Relaxed structures from a DFT study of the gas-phase protolysis Al(CH3)2Cl + CH3CH2OH → Al(CH3CH2O)(CH3)Cl + CH4

They can include metastable forms and fragments. Learned potentials proposed many of the starting structures.

A free molecule (1 Al, 3 C, 1 Cl, 8 H and 1 O atoms, singlet), relaxed in ωB97X-D3(BJ):
14
pbc="F F F"
Al 1.119 0.513 0.32
C 2.728 0.924 -0.659
H 3.225 1.813 -0.237
H 3.451 0.093 -0.59
H 2.522 1.116 -1.723
C -1.936 -1.325 0.05
H -1.214 -1.867 0.682
H -2.95 -1.56 0.412
H -1.841 -1.694 -0.983
C -1.677 0.173 0.107
H -2.431 0.711 -0.494
H -1.774 0.53 1.148
O -0.399 0.496 -0.41
Cl 1.177 0.076 2.378
